Calculated properties

| Compound | Functional | Remark | Result |
|---|---|---|---|
| Imm2 SrSi6N8(010) on Fm-3m Li2Te(111) | r2SCAN+rVV10 with HSE06 band edges | - | valence band discontinuity ΔEv (positive if higher in SrSi6N8) 0.792 eV; conduction band discontinuity ΔEc (positive if higher in SrSi6N8) 2.31 eV |
| orthorhombic gadolinium scandate (001)/cubic germanium(110) heterostructure | r2SCAN+rVV10 with HSE06 band edges | 4f levels left out | valence band discontinuity ΔEv (positive if higher in GdScO3) -3.36 eV; conduction band discontinuity ΔEc (positive if higher in GdScO3) 2.25 eV |
| silica(001) [P4_12_12]/cubic hafnium oxide (110) heterostructure, lattice match 3 | r2SCAN+rVV10 with HSE06 band edges | - | valence band discontinuity ΔEv (positive if higher in SiO2) -1.09 eV; conduction band discontinuity ΔEc (positive if higher in SiO2) 1.03 eV |
| Pa-3 SrN2O6(110) on Pnma Sb2S3(100) | r2SCAN+rVV10 with HSE06 band edges | - | valence band discontinuity ΔEv (positive if higher in SrN2O6) -2.75 eV; conduction band discontinuity ΔEc (positive if higher in SrN2O6) 1.24 eV |
| orthorhombic bismuth tantalate (010)/cubic boron nitride (110) heterostructure | r2SCAN+rVV10 with HSE06 band edges | - | valence band discontinuity ΔEv (positive if higher in BiTaO4) 1.92 eV; conduction band discontinuity ΔEc (positive if higher in BiTaO4) 0.338 eV |
| cubic ScNiSb(110)/cubic lithium selenide (110) heterostructure | r2SCAN+rVV10 with HSE06 band edges | - | valence band discontinuity ΔEv (positive if higher in ScNiSb) 3.23 eV; conduction band discontinuity ΔEc (positive if higher in ScNiSb) -0.0825 eV |
| orthorhombic thallium iodide (010)/cubic silicon(111) heterostructure, lattice match 2 | r2SCAN+rVV10 with HSE06 band edges | - | valence band discontinuity ΔEv (positive if higher in TlI) -0.775 eV; conduction band discontinuity ΔEc (positive if higher in TlI) 0.359 eV |
| tetragonal Ba4Sb2O(001)/rhombohedral NaInSe2(10-14) heterostructure | r2SCAN+rVV10 with HSE06 band edges | - | valence band discontinuity ΔEv (positive if higher in Ba4Sb2O) 1.79 eV; conduction band discontinuity ΔEc (positive if higher in Ba4Sb2O) 0.964 eV |
| monoclinic Gd3BiO3(20-1)/cubic silicon(111) heterostructure, lattice match 3 | r2SCAN+rVV10 with HSE06 band edges | 4f levels left out | valence band discontinuity ΔEv (positive if higher in Gd3BiO3) 0.495 eV; conduction band discontinuity ΔEc (positive if higher in Gd3BiO3) 0.000473 eV |
| hexagonal BaAgP(10-10)/cubic germanium(100) heterostructure | r2SCAN+rVV10 with HSE06 band edges | - | valence band discontinuity ΔEv (positive if higher in BaAgP) -0.250 eV; conduction band discontinuity ΔEc (positive if higher in BaAgP) -0.186 eV |
| cubic boron nitride (111)B/monoclinic zinc metasilicate (100) heterostructure | r2SCAN+rVV10 with HSE06 band edges | - | valence band discontinuity ΔEv (positive if higher in BN) 3.92 eV; conduction band discontinuity ΔEc (positive if higher in BN) 4.17 eV |
| cubic calcium sulfide (100)/trigonal MgAl2C2(0001) heterostructure | r2SCAN+rVV10 with HSE06 band edges | - | valence band discontinuity ΔEv (positive if higher in CaS) -2.11 eV; conduction band discontinuity ΔEc (positive if higher in CaS) -1.24 eV |
| hafnium oxide (010) [Pbca]/orthorhombic magnesium silicon nitride (010) heterostructure | r2SCAN+rVV10 with HSE06 band edges | - | valence band discontinuity ΔEv (positive if higher in HfO2) -0.877 eV; conduction band discontinuity ΔEc (positive if higher in HfO2) -0.455 eV |
| F-43m ZnSe(110) on F-43m GaN(110) | r2SCAN+rVV10 with HSE06 band edges | - | valence band discontinuity ΔEv (positive if higher in ZnSe) 1.28 eV; conduction band discontinuity ΔEc (positive if higher in ZnSe) 0.620 eV |
| monoclinic scandium disilicate (110)/tetragonal silver aluminum sulfide (101) heterostructure | r2SCAN+rVV10 with HSE06 band edges | - | valence band discontinuity ΔEv (positive if higher in Sc2Si2O7) -2.82 eV; conduction band discontinuity ΔEc (positive if higher in Sc2Si2O7) 0.377 eV |
| R-3m Bi2GeTe4(0001) on P4/nmm WO3(001) | r2SCAN+rVV10 with HSE06 band edges | - | valence band discontinuity ΔEv (positive if higher in Bi2GeTe4) 2.01 eV; conduction band discontinuity ΔEc (positive if higher in Bi2GeTe4) 0.693 eV |